Calculated properties

An O atom (bonded to 3 Ga; 2.70 Å from the defect) at an O vacancy holding one H (charge +1; as H on metal; the missing O was bonded to 3 Ga; nearest metals Ga at 1.9 Å, Ga at 2.0 Å, Ga at 2.4 Å, Ga at 2.8 Å and Ga at 3.6 Å) in amorphous-phase Ga₂O₃ was studied in r²SCAN (remark: such values missed their lab check; a learned potential made the glass), where its ¹⁷O quadrupolar coupling constant C_Q equals 5.98 MHz and its ηQ equals 0.26. Within r²SCAN, Se on O's site in bixbyite In2O3 (Ia-3) (net spin 0 μB at charge +4 and 1 μB at charge +3) (remark: it has rearranged away from the named sites; one charge is never the lowest (negative U); such values missed their lab check) is found to have a relaxation energy in charge state +4, from the equilibrium geometry of charge state +3 of 1.66 eV, a Huang-Rhys parameter for charge state +4, from the relaxed geometry of charge state +3 of 48, an effective mode energy in charge state +4, one-dimensional +4/+3 configuration coordinate of 32 meV and an effective mode energy in charge state +3, one-dimensional +4/+3 configuration coordinate of 22 meV. Within harmonic transition-state theory on RPBE//rev-vdW-DF2, the reaction HfF3* → HfF2* + F* on Si-terminated HfSi(210) (axes b < c < a) is found to have a log10 kf(200 °C) in s⁻¹ of 0.5, a log10 kf(300 °C) in s⁻¹ of 2.7, a log10 kf(400 °C) in s⁻¹ of 4.2 and a log10 of the reverse rate constant in s⁻¹ at 300 °C, per site at unit coverages of 10.1. An O atom (neighbours In at 2.13 Å (which has 5 O), In at 2.14 Å (5 O), In at 2.25 Å (6 O), In at 2.37 Å (6 O)) in amorphous In-Zn oxide (In:Zn = 5:1) (defect-free, quenched sample 1, rearranged to a lower form, 1 eV broadening, energy scale calibrated to ZnO's measured peak) was studied in r²SCAN with half a core hole (remark: not checked against measurements; a learned potential made the glass), where its cross section at the 1st of 2 maxima in the O K-edge NEXAFS spectrum equals 1.44 Mb and its X-ray absorption cross-section σ at the 2nd of 2 O K-edge peaks equals 0.88 Mb. An O atom (bonded to 2 Ga and 1 Zn at 1.83 to 1.98 Å) in amorphous Ga-Zn-O with Ga:Zn = 5:1 (quenched structure 3, no defects) was studied in r²SCAN with semicore states (remark: such values missed their lab check; a learned potential made the glass), where its ¹⁷O quadrupolar coupling constant C_Q equals 4.70 MHz. Within TASK on r²SCAN geometries, P-4m2 InAlP₂ with 6.8×10²⁰ Si atoms/cm³ occupying 6.25% of the Al positions (ordered alloy phase, periodic dopants in the neutral charge state, undoped r2SCAN lattice vectors, spin-orbit effects omitted) (remark: the same calculation in HSE06 missed its lab check) is found to have an optical effective mass along the c axis (undoped host, rigid bands, same electron concentration) of 0.373 mₑ and a rigid-band optical mass m*_opt perpendicular to c of the undoped crystal at matched electron density of 0.539 mₑ. Within r²SCAN on r²SCAN+rVV10 geometries, a surface Zr atom (bonded to 6 O and H, and to C of the adsorbate; 1.3 Å below the adsorbate-free surface's top heavy atom) beside intact adsorbed ZnEt2 on hydroxylated m-ZrO₂(-111) slab with 4.5 bridge-bonded OH per nm² of surface (at a coverage of 0.75/nm²) (remark: a bond of the surface opens) is found to have a Bader atomic charge q(Zr) in the electronic ground state of 2.63 e and a QTAIM charge of Zr in the presence of the core hole, including the hole's charge of 2.61 e. Vacancy-mediated migration of Au in Ta₂C (P-3m1, no. 164) (replacing tantalum, with a tantalum-site vacancy as its partner) was studied in RPBE on r²SCAN geometries (remark: not checked against measurements; activation energies built on it missed their lab check), where its migration barrier within the (001) plane equals 3.14 eV, its upper bound on the migration barrier for three-dimensional diffusion equals 4.68 eV and its highest transition-state energy among the impurity hops, referenced to the ground-state impurity–vacancy complex equals 2.01 eV. Within TASK, near-interfacial O_i defect in an a-HfO₂/a-In₂O₃ stack (a-HfO₂ side, 3.4 Å from interface 2, nearest neighbors 3 Hf and 1 O (q = 0), 3 Hf (q = -2)) (remark: one site in one model; shallow levels aren't counted; its depth differs with its charge) is found to have a lowest-formation-energy charge state with the Fermi level at the valence band edge of amorphous In₂O₃ of 0.00 e and a most stable charge state when EF lies at the CBM of a-In₂O₃ of -2 e. Within PBEsol ΔSCF on HSE06 geometries, an O atom (bonded to 2 Si at 1.62 Å with an angle of 148°; 2.4 Å from the defect's centre; 5.5 Å into the amorphous SiO2 from the other interface) at an O vacancy (charge 0; 4.5 Å into the amorphous SiO2 from the interface) in a stack of SiO2 on Si0.5Ge0.5(001) strained to Si (remark: atoms' shifts narrowly missed their lab check; one small model of the interface; the alloy is an ordered stand-in) is found to have an O 1s core-level shift with respect to the mean binding energy in the interior of a-SiO₂ without the defect of -0.20 eV, an initial-state contribution to the O 1s core-level shift relative to the mean line position inside defect-free amorphous SiO₂ of -0.01 eV and a screening contribution to the O 1s binding-energy shift with respect to the average inside the a-SiO₂ without the defect of -0.19 eV. Within HSE, a Be-vacancy complex (Va_C–Be_C) in cubic diamond (C) (charge +1, spin 1/2, about Cs symmetry, nucleus: C with 4 C at 1.54 to 1.57 Å, 2.44 Å from the atom with the most spin) (remark: may not be the lowest state of this charge) is found to have a ¹³C Fermi contact term a of 12.3 MHz, a ¹³C anisotropic hyperfine parameter b (A∥ = a + 2b) of 2.51 MHz, a ∫(ρ↑ − ρ↓) dV over the atom's Voronoi cell of 0.019 electrons, a PAW-sphere s spin population of the atom of 0.002 electrons and a net p-electron spin within the atom's projector augmented-wave sphere of 0.013 electrons. Within HSE06 on r²SCAN geometries, an O atom (bonded to 2 In and 1 Zn; 3.02 Å from the defect) at an O vacancy holding one H (charge -1; as H on metal; the missing O was bonded to 1 In and 2 Ga; nearest metals Ga at 1.9 Å, In at 2.0 Å, Ga at 2.5 Å, Zn at 2.7 Å and In at 3.1 Å) in amorphous In-Ga-Zn oxide (In:Ga:Zn = 1:2:1) (remark: such values missed their lab check; a learned potential made the glass; metals trap two of the electrons, and in HSE06 such forms are almost never as stable as charge +1; includes a lasting rearrangement of the glass) is found to have a ¹⁷O quadrupolar coupling constant C_Q of 6.23 MHz. a C vacancy with added 2 H near the interface of SiO2 on the polar faces of 4H-SiC (3.8 Å inside 4H-SiC from interface 1, SiO₂/4H-SiC on the (0001) Si face) was studied in r²SCAN (remark: one site in one model; not checked against measurements), where its binding energy (positive if bound) relative to 2 separate atoms of interstitial H 7.0 Å into the 4H-SiC (Fermi level at the VBM of 4H-SiC) equals 2.33 eV, its binding energy (positive if bound) relative to 2 separate atoms of interstitial H 7.0 Å into the 4H-SiC (Fermi level at mid-gap of 4H-SiC) equals 5.01 eV and its binding energy (positive if bound) relative to 2 separate atoms of interstitial H 7.0 Å into the 4H-SiC (Fermi level at the CBM of 4H-SiC) equals 2.07 eV. Within LAK on r²SCAN geometries, an O atom (bonded to 1 In, 2 Ga and 1 Zn at 1.91 to 2.28 Å) in amorphous indium gallium zinc oxide with an atomic ratio of In:Ga:Zn = 1:1:4 (quenched structure 6, no defects) (remark: such values missed their lab check; a learned potential made the glass) is found to have a ¹⁷O quadrupolar coupling constant C_Q of 2.28 MHz. The Ag solute atom at the (111) surface of Co (Fm-3m, no. 225) (Ag substituting for a mid-terrace surface Co atom on unreconstructed vicinal (332), close-packed B-type steps (triangular microfacet), terrace width 11.3 Å, one Ag per 7.3 Å of step) was studied in RPBE on rescaled PBEsol geometries, where its magnetic moment on the Ag atom equals 0.0 μ_B. the reaction HI* → H* + I* on Si-terminated Mo₃Si(110) precovered with 6.7 I per nm² (slab cell with a surface area of 1.35 nm²) was studied in r²SCAN+rVV10//rev-vdW-DF2 (remark: the same calculation in rev-vdW-DF2 missed its lab check on clean surfaces' barriers; it binds differently on the clean surface), where its transition-state destabilization relative to the clean surface, both energies referenced to the gas (positive = less stable) equals 0.65 eV. Within rev-vdW-DF2, the decomposition of SiH₃CH₃* to SiH₂CH₃* + H* over Co/Si-terminated CoSi(100) in the presence of coadsorbed CH₃ (6.8 nm⁻²) (slab cell with a surface area of 1.17 nm²) (remark: not checked against measurements; the layer rearranges into a higher form than its reference, and a lower one may exist) is found to have a ΔE of reaction with adsorbates at infinite separation of -0.29 eV. an isolated Mn adatom on Cu(110) under 3% biaxial compressive strain was studied in transition-state theory on RPBE with r²SCAN+rVV10's prefactor (remark: not checked against measurements), where its hop frequency per pathway in the easiest direction at 25 °C equals 7.8e+09 s⁻¹, its hop frequency per pathway in the easiest direction at 100 °C equals 2.4e+10 s⁻¹ and its hop frequency per pathway in the easiest direction at 250 °C equals 8.6e+10 s⁻¹. Within r²SCAN, a Ga atom (with a share of the trapped electrons; neighbours O at 1.85, 1.91 and 1.98 Å; nearest metal Ga at 2.44 Å; 4.99 Å from the defect) at interstitial H (charge -1; as a hydroxyl; nearest metals Ga at 2.6 Å, Ga at 2.6 Å, Ga at 2.7 Å, Ga at 2.8 Å and Ga at 3.0 Å) in amorphous In-Ga-O with In:Ga = 1:5 (remark: such values missed their lab check; a learned potential made the glass; metals trap two of the electrons, and in HSE06 such forms are almost never as stable as charge +1; includes a lasting rearrangement of the glass) is found to have a nuclear quadrupole coupling constant C_Q of ⁷¹Ga of -30.5 MHz and a ηQ of 0.65. the gas-phase dissociative ionization e⁻ + Co(OAc)3 → Co(OAc)2 + OAc⁺ (rearranged) + 2 e⁻ was studied in ωB97M-V//ωB97X-D3(BJ) (remark: not checked against measurements), where its reaction threshold energy from thermochemistry at 0 K equals 9.83 eV. Al–acac bond scission in Al(acac)(CH₃)₂* yielding Al(CH₃)₂* + acac* on Al-terminated Ni₂Al₃(10-11) (acac: acetylacetonate) was studied in harmonic transition-state theory on r²SCAN+rVV10//rev-vdW-DF2 (remark: the same calculation in rev-vdW-DF2 missed its lab check on barriers; DFT didn't follow the whole path), where its log10 kf(200 °C) in s⁻¹ equals 0.1, its log10 kf(300 °C) in s⁻¹ equals 2.6, its log10 kf(400 °C) in s⁻¹ equals 4.4, its log10 of the reverse rate constant in s⁻¹ at 300 °C, per site at unit coverages equals 6.6 and its log10 of the reaction probability per gas-surface collision at 300 °C equals 0.0. Within PBEsol (partly with r²SCAN force constants) + T-matrix and Boltzmann transport, substitutional Ir (Ir_Ge) in diamond-cubic Ge (Fd-3m, no. 227) (charge -1, defect conc. 1E20 cm-3, w/o free-carrier scattering) (remark: the same calculation in r2SCAN missed its lab check on dopants that give free carriers; rough, as its electronic state depends on the k-points; the host's gap nearly or wholly closes in this functional; the force constants are rough; sensitive to a small gap between the defect's levels) is found to have a LTC at 300 K with a 20 nm boundary MFP of 5.33 W m-1 K-1, a LTC at 300 K with a 100 nm boundary MFP of 8.96 W m-1 K-1 and a LTC at 300 K with a 1000 nm boundary MFP of 11.9 W m-1 K-1. Within HISS, an O vacancy near the Al₂O₃-on-Ge(001) interface after H addition to the defect (0.4 Å into amorphous Al₂O₃ from interface 1, the upper Ge(001) face against Al₂O₃) (remark: one site in one model; shallow levels aren't counted; includes a wider rearrangement of the stack; its rebonding leaves an atom further out short of a bond) is found to have a q(EF = E_VBM), Ge of 1 e and a stable defect charge at the n-type limit of the Ge gap (EF = E_CBM) of -1 e. An O atom (neighbours Ga at 1.84 Å (which has 4 O), In at 2.12 Å (3 O), Zn at 2.13 Å (4 O), In at 2.21 Å (6 O); 3.18 Å from the defect) at an O vacancy holding one H (charge -1; as H on metal; the missing O was bonded to 3 In; nearest metals In at 1.7 Å, In at 1.7 Å, In at 2.2 Å, Zn at 3.1 Å and Zn at 3.3 Å) in amorphous InGaZnO4 of low density (4.75 g/cm³) was studied in r²SCAN (remark: not checked against measurements; a learned potential made the glass; it may ionize in a larger cell; metals trap two of the electrons, and in HSE06 such forms are almost never as stable as charge +1; without the cell's charged background, about 0.2 eV higher per unit of positive charge; with the core hole its sign may differ), where its ΔEB(O 1s, initial state) with respect to the pristine-film O average equals -0.35 eV and its O 1s binding energy shift without final-state effects, relative to the same atom in the absence of the defect equals -0.58 eV. Within HSE06-D3(BJ)//r²SCAN+rVV10, the reaction SiCl4 → SiCl3* + Cl* (dissociative adsorption) on bare α-Al2O3(0001) (1.37 nm² cell) is found to have a calculated E_LUMO − E_HOMO of the thin slab before the step (surface states counted) of 6.16 eV, a pre-reaction HOMO level of the slab relative to E_vac of -7.44 eV, a lowest unoccupied eigenvalue of the slab prior to the step (E_vac = 0) of -1.28 eV, a calculated E_gap (thin slab, incl. surface states, TS) of 4.10 eV and a calculated thin-slab band gap including surface states with the products adsorbed of 5.81 eV. Within r²SCAN ΔSCF on r²SCAN+rVV10 geometries, a surface Hf atom (bonded to 4 O and 2 F, and to F of the adsorbate; 1.1 Å below the adsorbate-free surface's top heavy atom) beside intact adsorbed hexafluoroacetylacetone (enol) on fluorinated monoclinic HfO₂(001) surface with 7.6 bridging F atoms per nm² (at a coverage of 0.95/nm²) (remark: its lab check passed, but had no case like this; one of several forms of this termination; the surface is metastable, as it has a lower form; its calibration, in a metal, may not carry over; at best metastable, as a reacted form is lower; less sure for a transition metal in a compound) is found to have a binding energy Eb of the hafnium 4f7/2 level with respect to the vacuum level of the surface without adsorbates (calibrated to one measured line) of 23.31 eV. An N atom (bonded to 2 C and Ta, and to Ta of the surface; N-C 1.47 Å, N-Ta 2.27 Å, N-surface Ta 2.33 Å) of intact adsorbed Ta(NMe2)5 on clean, distorted cubic TaN(100) surface (at a coverage of 0.65/nm²) was studied in RPBE ΔSCF on r²SCAN+rVV10 geometries (remark: its lab check passed, but had no case like this; the thin slab distorts; the surface is metastable, as it has a lower form; partly dissociated, with a bond stretched by over 18%; the slab is probably too thin, so it may be 0.4 eV off), where its binding energy of the N 1s photoemission line (zero at the Fermi level, calibrated using one measured line) equals 399.22 eV and its N 1s binding energy shift relative to the substrate peak equals 0.77 eV. gaseous MnCp(CO)(PF3) (name: carbonyl(cyclopentadienyl)(trifluorophosphine)manganese) was studied in binary-encounter-Bethe (BEB) theory on G0W0 levels//ωB97X-D3(BJ) (remark: not checked against measurements; a ground state's spin is unsure), where its maximum total electron-impact ionization cross section equals 24.8 Å² and its electron energy at the ionization cross section maximum equals 89 eV. a single Si atom adsorbed on Al(110) was studied in transition-state theory on r²SCAN+rVV10 (remark: this method missed its lab check on barriers; the prefactor is assumed, and may be tenfold off), where its exchange frequency per pathway with a surface atom at 25 °C equals 0.00033 s⁻¹, its exchange frequency per pathway with a surface atom at 100 °C equals 0.56 s⁻¹, its exchange frequency per pathway with a surface atom at 250 °C equals 2800 s⁻¹ and its exchange frequency per pathway with a surface atom at 400 °C equals 310000 s⁻¹. An O atom (bonded to 4 Zn; 2.79 Å from the defect) at interstitial H (charge -1; as H on metal; nearest metals Zn at 1.7 Å, Zn at 1.7 Å, Zn at 2.2 Å, Zn at 2.8 Å and Zn at 3.4 Å) in amorphous Ga-Zn-O with Ga:Zn = 1:5 was studied in HSE06 on r²SCAN geometries (remark: such values missed their lab check; a learned potential made the glass; usually not the lowest form at this charge), where its ¹⁷O quadrupolar coupling constant C_Q equals -1.89 MHz. In on Nb's site in NbSi2 (P6222) (rich limits set by the pure elements or spontaneous vacancies, ignoring other compounds) was studied in r²SCAN (remark: not checked against measurements), where its solution energy of In under Nb-rich conditions, relative to bulk In equals 4.88 eV and its solution energy of In under Si-rich conditions, relative to bulk In equals 3.27 eV. Within r²SCAN, an In atom (bonded to 5 O; 2.93 Å from the defect) at interstitial H (charge -1; as a hydroxyl; nearest metals Zn at 2.5 Å, Zn at 2.6 Å, Zn at 2.7 Å, In at 2.9 Å and Zn at 3.2 Å) in amorphous In-Zn-O with In:Zn = 1:1 (remark: such values missed their lab check, which had only other elements; a learned potential made the glass; it may ionize in a larger cell; metals trap two of the electrons, and in HSE06 such forms are almost never as stable as charge +1) is found to have a ¹¹⁵In quadrupolar coupling constant C_Q of 300 MHz and a ηQ of 0.04.